Simulation summary

r2SCAN's bands with HSE06's correction to the gap (without spin-orbit coupling) gives tetragonal ordered Mg0.75Zn0.25O (space group I4/mmm, #139) (temperature: 300, carriers: holes, doping: 19) a calculated energy gap E_g of the underlying band structure of 4.40 eV. r2SCAN's bands with HSE06's correction to the gap (without spin-orbit coupling) gives tetragonal BeNNa (space group P4/nmm, #129) (temperature: 300, carriers: electrons, doping: 19) a calculated energy gap E_g of the underlying band structure of 3.67 eV.